substitutional B at a top-layer Si site of Ni/Si-terminated NiSi(111), shortest axis b, longest axis c | rev-vdW-DF2 | vertical position of B above the clean surface's outermost atoms: -0.68 Å | off-center displacement of B: 0.72 Å | shortest B–Ni distance: 2.00 Å | shortest B–Si distance: 2.20 Å | Bader charge on B: -0.18 e | Δr_max (host atoms): 0.17 Å
B in place of one Si atom 3.1 Å below the Si-terminated PtSi(011) surface, axes b < a < c | rev-vdW-DF2 | vertical position of B above the clean surface's outermost atoms: -3.03 Å | off-center displacement of B: 0.35 Å | shortest B–Pt distance: 2.15 Å | Bader charge on B: 0.40 e | Δr_max (host atoms): 0.34 Å
B in place of one Mo atom in the top plane of the Mo(110) surface | rev-vdW-DF2 | vertical position of B above the clean surface's outermost atoms: -0.47 Å | off-center displacement of B: 0.69 Å | shortest B–Mo distance: 2.31 Å | Bader charge on B: -0.75 e | Δr_max (host atoms): 0.07 Å
one boron atom incorporated on the silicon sublattice of Ti₅Si₃ at 2.6 Å below the Si/Ti-terminated (0001) face | rev-vdW-DF2 | vertical position of B above the clean surface's outermost atoms: -2.63 Å | off-center displacement of B: 0.13 Å | shortest B–Ti distance: 2.39 Å | Bader charge on B: -1.74 e | Δr_max (host atoms): 0.20 Å
C54-TiSi₂(111) slab with one B atom substituted at the Ti site 1.0 Å below its Si-terminated surface, lattice constants ordered a < b < c, boron displaced from the site upon relaxation | rev-vdW-DF2 (remark: the clean surface is partly reconstructed; a host atom moved far off its site) | vertical position of B above the clean surface's outermost atoms: -1.38 Å | off-center displacement of B: 0.99 Å | shortest B–Si distance: 2.10 Å | shortest B–Ti distance: 2.24 Å | Bader charge on B: -1.44 e | Δr_max (host atoms): 1.48 Å
one boron atom incorporated on the cobalt sublattice of CoSi at 0.1 Å below the Co/Si-terminated (100) face | rev-vdW-DF2 | vertical position of B above the clean surface's outermost atoms: -0.44 Å | off-center displacement of B: 0.54 Å | shortest B–Co distance: 2.12 Å | shortest B–Si distance: 2.17 Å | Bader charge on B: -0.83 e | Δr_max (host atoms): 0.20 Å
stepped Rh(211) with one Rh atom at a depth of 2.2 Å replaced by B, B moves off-site on relaxation | rev-vdW-DF2 | vertical position of B above the clean surface's outermost atoms: -0.85 Å | off-center displacement of B: 1.64 Å | shortest B–Rh distance: 1.98 Å | Bader charge on B: 0.43 e | Δr_max (host atoms): 0.14 Å
one boron atom incorporated on the aluminum sublattice of RuAl at 2.1 Å below the Al/Ru-terminated (110) face | rev-vdW-DF2 | vertical position of B above the clean surface's outermost atoms: -2.33 Å | off-center displacement of B: 0.21 Å | shortest B–Ru distance: 2.30 Å | Bader charge on B: -0.08 e | Δr_max (host atoms): 0.39 Å
one boron atom incorporated on the aluminum sublattice of RhAl at 2.2 Å below the Al/Rh-terminated (110) face | rev-vdW-DF2 | vertical position of B above the clean surface's outermost atoms: -1.70 Å | off-center displacement of B: 0.73 Å | shortest B–Rh distance: 2.08 Å | shortest B–Al distance: 2.45 Å | Bader charge on B: 0.15 e | Δr_max (host atoms): 0.15 Å